First-principles data

BN (F-43m, no. 216), under uniaxial tension along [111], all other stress components relaxed | r2SCAN | d(B–N) of the most stretched bond at tensile strain ε = 9.5% 1.776 angstrom | d(B–N) of the most stretched bond at tensile strain ε = 10% 1.793 angstrom | d(B–N) of the most stretched bond at tensile strain ε = 10.6% 1.817 angstrom | d(B–N) of the most stretched bond at tensile strain ε = 11.2% 1.843 angstrom | d(B–N) of the most stretched bond at tensile strain ε = 12.5% 1.937 angstrom